Computed values

Calculations on RbSbTeO6 [#149] with DFT-r2SCAN yield a formation energy of -1.49 eV per atom. With G₀W₀@r2SCAN, we obtain for HfPdCu [#107] (start: r²SCAN) a quasiparticle weight Z at the Fermi level by G0W0 from r2SCAN of 0.72, a narrowing of the bands at the Fermi level by G0W0 from r2SCAN of -5 % and an occupied bandwidth by G0W0 from r2SCAN of 8.48 eV. With DFT-HSE06, we obtain for Cu2BeSnSe4 [#82] a calculated least direct gap of 1.23 eV. Calculations on Sr3GeBr2 [#71] with DFT-HSE06 yield a volume of 34.6 Å³ per atom. With r2SCAN+rVV10, we obtain for AcTaO4 [#36] a shear modulus of 74 GPa and a Young's modulus of 191 GPa. With DFT-r2SCAN, we obtain for NaLu2F7 [#166] a magnetic moment of 0.00 μB per atom. With DFT-r2SCAN, we obtain for the (101) surface of FeZn [P4/mmm] a work function of 4.71 eV. Calculations on La2CoGaO6 [#148] with r2SCAN+rVV10 yield a formation energy of -2.84 eV per atom.